Calculated properties

* reduced-density amorphous InGaZnO$_{4}$ (ρ = 5.24 g cm⁻³), O atom (bonded to 2 In and 1 Zn; 2.83 Å from the defect) at interstitial H (charge -1; as H on metal; nearest metals In at 1.8 Å, Zn at 2.0 Å, Zn at 2.4 Å, Zn at 2.5 Å and In at 3.2 Å): HSE06 on r2SCAN geometries (remark: such values missed their lab check; a learned potential made the glass; usually not the lowest form at this charge) quadrupole coupling C_Q of ¹⁷O 4.82 MHz